Rb$_{2}$Te$_{7}$ [R-3, no. 148] / DFT-HSE06 / calculated band gap E$_{g}$ 0.66 eV
TiZrAs [I4/mmm, no. 139] / DFT-PBE / volume per atom 17.8 Å3/atom
Ruddlesden-Popper Fe$_{2}$Sr$_{3}$O$_{6}$ / DFT-r2SCAN / volume per atom 13.7 Å3/atom
NbS$_{4}$ [C2/c, no. 15] / HSEsol / calculated band gap E$_{g}$ 1.23 eV